formula & theory & remark & C–C distance at the transition state (breaking bond) [angstrom] & TS imaginary mode frequency with a frozen slab (absolute value) [cm⁻¹] & net QTAIM charge on the adsorbate in the transition state [e] & ZPE correction to the forward barrier [eV] \\
\hline
step with initial state cyclo[CCCCH(O)CHCH]* and final state CCHCHCH(O)CC* on Mo (321) & rev-vdW-DF2 & the barrier may be too low, as DFT didn't follow the whole path & 2.06 & 138 & -2.98 & -0.06 \\
breakdown of CH$_{2}$CC already adsorbed on ruthenium (0001) into CH$_{2}$C* and adsorbed C & rev-vdW-DF2 & - & 2.02 & 395 & -0.88 & -0.04 \\
the reaction C2* → 2 C* on Rh(211) & rev-vdW-DF2 & - & 1.93 & 499 & -0.76 & -0.06 \\
surface reaction CH$_{2}$CO_ads → CH$_{2}$_ads + CO_ads over Ir(111) & rev-vdW-DF2 & - & 1.65 & 256 & -0.21 & -0.06 \\